formula; symmetry; case; method; remark; result
CH2C(CH)NH* → CH2C(CH)N* + H* step on a θ-CuAl2(101) slab with mixed Al/Cu termination; -; -; harmonic transition-state theory on r2SCAN+rVV10//rev-vdW-DF2; the same calculation in rev-vdW-DF2 missed its lab check on barriers; 300 °C reverse rate constant per site at unit coverages, log10(k/s⁻¹) -0.9
aqueous cleavage of the In-O bond of In(OH)2(H2O)-OZn(OH)(H2O)2 (a cluster model of an oxide of In, Ga, Zn or Sn, such as IGZO or ITO) by oxalic acid; -; 1 M etchant, 3 more waters treated explicitly, bond from the metal to the incoming group forms first; PBE0-D3(BJ)/SMD//B3LYP-D4; "this method missed its lab check; the change with temperature is unreliable; the metal has fewer neighbors than in many solids, so may react far more easily than its film; the metal may hold too few waters; ωB97M-V's barriers on metals are below measured ones; forms with a further bridge, which can be much lower, were left out"; decadic logarithm of the Eyring–Polanyi rate per bond in s⁻¹ at 80 °C with etchant at 1 mol dm⁻³ 6.4
α-cristobalite SiO2(101) with 4.9 single silanols per nm²; -; "band of the antisymmetric Si-C stretch of CH3 bonded to Si (mixed with the rock of CH3 bonded to Si; one mode per cell) at the reacting site before the step O-SiMe3* + MgCp2 → O-Mg(C5H5)* + Si(C5H5)Me3 (earlier: SiMe3(NMe2) binds at O-H and loses NMe2 as HNMe2), 1.6 nm² cell"; r2SCAN+rVV10; less sure, as it couples to atoms that were held; relative contribution of the named vibration to the band 43 %
amorphous GaZnO_x (Ga/Zn = 5/1); -; "O atom (bonded to 3 Ga; 2.51 Å from the defect) at an O vacancy with one H 2.8 Å away (charge -1; as H on metal; the missing O was bonded to 3 Ga; the metals nearest to the vacant site are Ga at 1.5 Å, Ga at 1.6 Å, Ga at 2.3 Å, Ga at 2.9 Å and Ga at 3.1 Å)"; r2SCAN meta-GGA; "not checked against measurements; a learned potential made the glass; metals trap two of the electrons; without the cell's charged background, about 0.2 eV higher per unit of positive charge; with the core hole its sign may differ"; "initial-state oxygen 1s core-electron binding energy minus its mean value in the film without defects -0.33 eV; O 1s binding energy shift in the initial-state approximation, relative to the same atom without the defect 0.19 eV"
diamond cubic Si; Fd-3m, cubic; Sb-Te pair (Sb_{Si}–Te_{Si}), spin magnetic moments of 0 and 1 μB in charge states +3 and +2, respectively; DD-r2SCAN; "the pair isn't bound at some charges; such values missed their lab check"; "vertical luminescence energy for conduction-band electron capture, initial defect charge +3 0.98 eV; optical ionization energy (vertical) for hole detrapping from charge +3 0.17 eV"
HfO2:La,W (6.25 and 3.12 cat%, respectively) in the monoclinic P21/c phase; -; 0 GPa, Hf29La2WO64 quasirandom supercell, single configuration; r2SCAN+rVV10; -; "Born effective charge Z* of La (average) 4.32 e; Born effective charge Z* of Hf (average) 5.17 e; Born effective charge Z* of W (average) 6.58 e; Born effective charge Z* of O (average) -2.58 e"
MoP; P-6m2, hexagonal; freestanding 0.65-nm-thick (11-20)-oriented thin film, slab of 4 atomic layers, ordered N adlayer (5.6 atoms/nm²) on the top surface; r2SCAN meta-GGA; "this method missed its lab check on elements' work functions; magnetic here, unlike the bulk, perhaps spuriously"; electron work function W, mean of the top and bottom sides 4.83 eV
monoclinic HfO2; -; As-on-O substitution, 1×10²⁰ cm⁻³ defects of net charge +5, arsenic displaced on relaxation to a quasi-interstitial position by the empty threefold oxygen site, scattering by free electrons and holes omitted; PBEsol (partly with r2SCAN force constants) + T-matrix and Boltzmann transport; "the same calculation in r2SCAN missed its lab check on dopants that give free carriers; the defect's scattering is probably a little low; the host's anharmonic force constants fit less well than usual"; "mean defect-induced phonon scattering rate at 1.5 THz 27 ns⁻¹; mean defect-induced phonon scattering rate at 2 THz 98 ns⁻¹; mean defect-induced phonon scattering rate at 3 THz 140 ns⁻¹; mean defect-induced phonon scattering rate at 4 THz 160 ns⁻¹; mean defect-induced phonon scattering rate at 6 THz 190 ns⁻¹; mean defect-induced phonon scattering rate at 8 THz 190 ns⁻¹"
amorphous GaZnO_x (Ga/Zn = 1/1); -; "Ga atom (bonded to 4 O; to 5 O without the defect; 3.58 Å from the defect) at an O vacancy holding one H (charge +1; as H on metal; the missing O was bonded to 1 Ga and 3 Zn; nearest metals Zn at 1.7 Å, Zn at 2.0 Å, Ga at 2.1 Å, Zn at 2.9 Å and Ga at 3.4 Å)"; r2SCAN meta-GGA; "not checked against measurements; a learned potential made the glass; without the cell's charged background, about 0.2 eV higher per unit of positive charge; with the core hole its sign may differ"; "initial-state gallium 1s core-electron binding energy minus its mean value in the film without defects 0.23 eV; Ga 1s binding energy shift in the initial-state approximation, relative to the same atom without the defect 0.14 eV"
hydroxylated (0001) surface of α-Al2O3 at a bridging OH coverage of 15.3 nm⁻²; -; "band of the O-H stretch of hydrogen-bonded OH bonded to two Al (the higher in wavenumber of 2 such; one mode per cell) at the reacting site after the step O-H* + O-HfCl3* → (O)2HfCl2* + HCl (earlier: HfCl4 binds at O-H and loses Cl as HCl), cell area 1.4 nm²"; GGA-PBEsol; "not checked against measurements; the product may have lower forms; rough, from few k-points"; per-cell infrared absorption intensity summed over x and y in the surface plane 680 km/mol
clean RuAl(110) surface; -; ordered monolayer of the phosphonic acid C18H39O3P (R-PO(OH)2 → RPO3H* + ½ H2, R = octadecyl), 3.19 × 10¹⁴ molecules/cm², 2 per cell; rev-vdW-DF2; "this kind of calculation missed its lab check; r2SCAN+rVV10's magnetism here may be an artefact; such tilts were far too large"; average chain tilt angle with respect to the surface normal 57 degrees
NH2 on GaN(0001) covered by F at three-quarters of a monolayer, counted per top Ga atom; -; coverage 0.95 × 10¹⁴ cm⁻², molecular state; r2SCAN+rVV10; "the slab has an unscreened polarization field; a bond of the surface opens"; "Q_Bader(adsorbate), net 0.14 e; ΔE_vac on adsorption -0.55 eV; magnitude of the net Hirshfeld spin moment on the adsorbate 0.88 Bohr magnetons"